DFT results

With SevenNet-0 (machine-learned potential), we obtain for MnPt4Ni5 (space group P4/m) a second-order elastic constant C44 of 91.85 GPa, a Poisson's ratio (Hill) of 0.352, a longitudinal sound velocity vl (polycrystalline) of 4.410 km/s, a speed of sound (shear waves, polycrystal) of 2.105 km/s and a θD^el of 300.0 K.
Calculations on TaV3Co4Ge4 (space group Pm) with HSE06 yield a calculated band gap of 0.00 eV.
Calculations on antifluorite Mg2Ge (space group Fm-3m) (+2% biaxial strain in the (111) plane) with PBEsol yield an E_strained − E_unstrained of 6.200 meV/atom and a mean in-plane stress σ∥ (positive = tensile) of 2.276 GPa.
With r2SCAN, we obtain for CaAlSbS (space group R3m) an effective mass of electrons of 0.81 m₀.